Computed values

## monoclinic ZrO2 (P21/c), C on O's site next to Cl on O's site, charge -2, spin 1/2, on the O site with 4 Zr at a mean 2.21 Å and the O site with 3 Zr at a mean 2.09 Å, about C1 symmetry, nucleus: Zr with 7 O at 2.06 to 2.29 Å, 5.55 Å from the atom with the most spin
PBEsol on HSE06 geometries results
remark: hardly checked against measurements for such a metal; the orbital term is left out, and may be large; the isotropic part lacks core polarization
axial hyperfine parameter b of ⁹¹Zr (defined by A∥ = a + 2b): 0.47 MHz